[GGA-PBEsol] monoclinic LaSe₂(001) surface (space group #14), 12.6 Å slab: conduction band minimum below the vacuum level = 3.69 eV